Hf3AuCu2 (P4/mmm) / SevenNet-l3i5 (machine-learned potential) / Voigt–Reuss–Hill shear modulus: 26.81 GPa / VRH Young's modulus: 75.58 GPa / elastic modulus C11: 159.8 GPa / elastic modulus C12: 128.4 GPa / elastic modulus C13: 131.4 GPa / elastic modulus C33: 151.6 GPa
Mg2RhAl3 (R-3m) / r2SCAN / unit-cell edge length a: 5.265 angstrom / c: 12.48 angstrom / volumetric mass density: 3.867 g/cc / avg. NN distance r_NN: 2.709 angstrom / average distance between Al and its 12 nearest neighbours: 2.830 angstrom
Sc4In2O (No. 139) / r2SCAN / density of states N(E) averaged over approximately E_F ± 0.2 eV: 0.470 states/eV per atom
TiIn (No. 123) / PBEsol / phonon-limited in-plane resistivity ρ_ab at 300 K: 13.08 μΩ cm / 300 K lattice-scattering resistivity along c: 30.32 μΩ cm / electron-phonon coupling constant λ: 0.244 / electron mean free path at 300 K: 7.616 nm